[r2SCAN] Ra3Sc2UO9 (P-3m1, No. 164): energy separation between the two highest valence bands = 0.01 eV
[r2SCAN] KCuZrSe3 (Cmcm, No. 63): energy separation between the two highest valence bands = 0.23 eV